In0.5Ga0.5As(110) surface without adsorbates, reaction AsH3(g) → AsH2* + H* (dissociative adsorption; AsH2 goes to the Ga atom and H to the As atom) at two bonded surface atoms (bare Ga and bare As), cell cross-section 1.46 nm² parallel to the surface
functional: r²SCAN+rVV10
remark: one random arrangement of the alloy
R(As-Ga) in the transition-state geometry, new bond: 2.58 angstrom
R(H-As) in the transition-state geometry, new bond: 1.85 angstrom
transition-state interatomic distance of the As–H bond broken in the reaction: 2.07 angstrom
lower bound on the TS imaginary frequency: 626 cm-1